Calculated properties

DFT-HSE06 run on ordered Hf0.5Zr0.5O2 [Pc], V_O–W_Hf center, atomically ordered alloy, global-minimum geometry for each charge state q (remark: an unsure charge correction; not checked against measurements) finished: dε(+4/+3)/dP, referenced to the VBM = -17 meV/GPa, pressure coefficient of EC − ε(+4/+3) = 27 meV/GPa
DD-r2SCAN run on alpha-quartz SiO2, Na_i–S_O center, lowest-energy configuration for each charge state (remark: depends on the cell's size; not checked against measurements) finished: dε(0/-1)/dP, referenced to the VBM = 12 meV/GPa, pressure coefficient of EC − ε(0/-1) = 117 meV/GPa